DFT results

CHF₃/m-HfO₂(-111), hydroxylated (terminal OH: 2.3 nm⁻², bridging OH: 2.3 nm⁻², H₂O: 2.3 nm⁻²) (molecular adsorbate, areal density 0.76 nm⁻²) was studied in r²SCAN+rVV10, where its shortest bond from adsorbate F to surface Hf equals 2.56 Å, its largest change in C-F bond length on adsorption equals 0.046 Å and its largest change in C-H bond length on adsorption equals -0.005 Å.